Calculated properties

Crystal; Space group; Case; Functional; Ionization potential (IP) [eV]
ordered Zr0.5Ti0.5O2; P-421m; (100) surface, 4.7 Å film; EV93; 7.2